r2SCAN+rVV10 predicts that Ta4SeS (P4mm, no. 99) has an imaginary dielectric function ε2 (interband only) at 0.5 eV of 82, an imaginary dielectric function ε2 (interband only) at 0.75 eV of 51, an imaginary dielectric function ε2 (interband only) at 1 eV of 39, an imaginary dielectric function ε2 (interband only) at 1.25 eV of 41, an imaginary dielectric function ε2 (interband only) at 1.5 eV of 29 and an imaginary dielectric function ε2 (interband only) at 2 eV of 15.
r²SCAN predicts that Hf3O (P6_322, no. 182) has a mean atoms-in-molecules (AIM) charge on Hf of 0.50 e and a mean atoms-in-molecules (AIM) charge on O of -1.51 e.
r²SCAN gives W2MnFe5B2 (P4/mbm, no. 127) a W 5d projected DOS at the Fermi level (states/eV per W atom) of 0.48, a Mn 3d projected DOS at the Fermi level (states/eV per Mn atom) of 0.75, a Fe 3d projected DOS at the Fermi level (states/eV per Fe atom) of 0.84 and a B 2p projected DOS at the Fermi level (states/eV per B atom) of 0.11.
r2SCAN+rVV10 predicts that Ca(N2H4)2(BH4)2 (C2/m) has a cell volume per atom of 7.8 A^3/atom.
r2SCAN+rVV10 predicts that Cs2Ag2ThS4 (C2/m, no. 12) has an electron effective mass for density of states calculations of 0.83 m0, an effective density of states in the conduction band at room temperature of 1.9e+19 per cm³, an energy of the next conduction band above the lowest one of 0.52 eV, an effective mass (holes) of 1.2 m0, a hole density-of-states effective mass of 3.3 m0 and a NV (300 K) of 1.5e+20 per cm³.
HSE predicts that KNaPt(CN)4·3H2O (Cc, no. 9) has a calculated Eg (direct) of 1.87 eV, a calculated band gap in the presence of spin-orbit coupling of 1.74 eV and a calculated direct gap Eg,dir with spin-orbit coupling included of 1.74 eV.
r²SCAN gives AuBi (Cmcm, no. 63) (remark: elastically unstable) an elastic modulus c44 of 23.3 GPa, an elastic modulus c55 of 44.3 GPa and an elastic modulus c66 of -1.1 GPa.
HSE predicts that TbY3V4O16 (C222, no. 21) (remark: 4f levels left out) has a calculated E_gap of 4.49 eV.
r2SCAN + SOC predicts that La2MgSnO6 (R-3, no. 148) has a valence-band spin splitting Δv of 0.00 meV, a valence-band spin-splitting strength αv of 0.00 eV Å, an energy separation of the spin-split conduction bands of 0.00 meV and a spin-splitting strength α in the conduction band of 0.00 eV Å.
r2SCAN+rVV10 gives Y4Bi2SbSe (P2/m) an enthalpy of formation of -1.43 eV/atom.
r²SCAN predicts that ZrNiAl-type TbPdAl has an imaginary dielectric function ε2 (interband only) at 0.5 eV of 67, an imaginary dielectric function ε2 (interband only) at 0.75 eV of 56, an imaginary dielectric function ε2 (interband only) at 1 eV of 39, an imaginary dielectric function ε2 (interband only) at 1.25 eV of 25, an imaginary dielectric function ε2 (interband only) at 1.5 eV of 17 and an imaginary dielectric function ε2 (interband only) at 2 eV of 15.
r²SCAN gives MgGa4Al4 (I4/mmm, no. 139) a bare conduction-electron plasma energy Ep of 10.19 eV, a smallest principal Drude plasma energy ħω_p of 9.85 eV, a first (lowest) plasmon energy of 14.42 eV, a plasmonic quality factor −ε1/ε2 at 633 nm of 2.3, an opaque-surface solar absorptance α_sol of 10 % and a daylight transmission at 10 nm thickness of 8 %.
r²SCAN predicts that LaGdCu2O4 (P-3m1, no. 164) has an avg. Bader vol. (La) of 18.9 Å³, an avg. Bader vol. (Gd) of 15.7 Å³, an avg. Bader vol. (Cu) of 21.2 Å³ and an avg. Bader vol. (O) of 14.9 Å³.
r²SCAN predicts that strontium lutetium oxide (Fd-3m, no. 227) has an avg. Bader vol. (Sr) of 19.5 Å³, an avg. Bader vol. (Lu) of 12.2 Å³ and an avg. Bader vol. (O) of 16.8 Å³.
r²SCAN predicts that BaTi2P2O (P4/mmm, no. 123) has a mean atoms-in-molecules (AIM) charge on Ba of 1.40 e, a mean atoms-in-molecules (AIM) charge on Ti of 1.61 e, a mean atoms-in-molecules (AIM) charge on P of -1.62 e and a mean atoms-in-molecules (AIM) charge on O of -1.38 e.
r²SCAN gives SrCa5Mg4 (P4/mmm, no. 123) a wavelength at the reflectance minimum of 420 nm and a reflectance at the dip of 56 %.
r2SCAN+rVV10 predicts that CH2N4 (P1) has an elastic modulus c24 of -3.9 GPa, an elastic modulus c25 of -3.3 GPa, an elastic modulus c26 of 7.2 GPa, an elastic modulus c34 of -16.5 GPa, an elastic modulus c35 of -17.7 GPa and an elastic modulus c36 of 11.6 GPa.
r²SCAN predicts that SrAu6Si (R-3m) has a plasma frequency of 4.90 eV, a square root of the mean-square Fermi velocity of 7.26 ×10⁵ m/s, a ρ0 × λ of 16.1 ×10⁻¹⁶ Ω m², a smallest intraband plasma frequency of 3.76 eV, a maximum plasma frequency of 5.38 eV and a ρ × λ (best axis) of 14.2 ×10⁻¹⁶ Ω m².
r²SCAN gives SrAu4Zn2 (I4/mmm, no. 139) an average imaginary part of the interband relative permittivity (800–2500 nm) of 30.
r2SCAN+rVV10 gives CoSeCl (P3m1, no. 156) a Co–Se nearest-neighbor distance of 2.31 Å and a Co–Cl nearest-neighbor distance of 2.36 Å.
r2SCAN+U shifted to the HSE06 gap gives GaCrWO6 (P4_2nm, no. 102) an ordinary index no at 589 nm (E ⊥ c) of 2.35 and a refractive index along the c axis at 589 nm of 2.47.
Measurements on ZrTiO4 (Pbcn) find a refractive index of 2.2 (film, at 500 nm). r2SCAN shifted to the HSE06 gap predicts that zirconium titanate (P2_1/c, no. 14) has a refractive index n at 28° from [100] (λ = 589 nm) of 2.28, a refractive index along the b axis at 589 nm of 2.29 and a principal index of refraction at λ = 589 nm with vibration direction 51° from c of 2.43.
r2SCAN+U predicts that BaCaCo2Fe2O7 (P1, no. 1) has an occupation n_2p per O atom of 5.2 and a band center ε_2p − E_VBM of occupied O states of -3.45 eV.
r²SCAN gives La2CrIr3As4 (P-4m2) a magnitude of the Cr spin magnetic moment with spin-orbit coupling of 3.16 μB.